DFT results

Formula & Symmetry & Case & Theory & Result \\
\hline
Mg$_5$Y & - & (101) thin film, about 13 Å thick ({301} on the underlying tetragonal axes), with Ca for the outermost Mg & GGA-PBEsol & density of electronic states g(E) within roughly 0.2 eV on either side of the Fermi level 0.874 states/eV per atom \\
Au$_2$Pd$_3$Sn$_2$ (100) & C2/m & 9.0 Å film & GGA-PBEsol & density of electronic states g(E) within roughly 0.2 eV on either side of the Fermi level 0.398 states/eV per atom \\
Hf$_4$S$_5$SeTe$_2$ & Pm & two-dimensional structure, 2 layers & rev-vdW-DF2 & density of electronic states g(E) within roughly 0.2 eV on either side of the Fermi level 0.163 states/eV per atom \\
HfTaSe2Te2 & Cm & sheet, 2 layers & HSE06+D3(BJ) & density of electronic states g(E) within roughly 0.2 eV on either side of the Fermi level 0.375 states/eV per atom \\
MnRh2Al & Fm-3m & - & HISS & density of electronic states g(E) within roughly 0.2 eV on either side of the Fermi level 0.205 states/eV per atom; spin polarization near the Fermi level -18.21 %; largest single-site spin moment (m$_{max}$) 4.266 μ_B \\
PtZnIn & - & (110) thin film, about 11 Å thick, with Sn for the outermost In & HSE & density of electronic states g(E) within roughly 0.2 eV on either side of the Fermi level 0.343 states/eV per atom \\
TiTaMn & - & (110) thin film, about 11 Å thick, with Fe for the outermost Mn & OFR2 & density of electronic states g(E) within roughly 0.2 eV on either side of the Fermi level 0.808 states/eV per atom \\
TaWN (11$\bar{2}$0) & P3m1 & 7.6 Å film & r²SCAN & density of electronic states g(E) within roughly 0.2 eV on either side of the Fermi level 0.592 states/eV per atom \\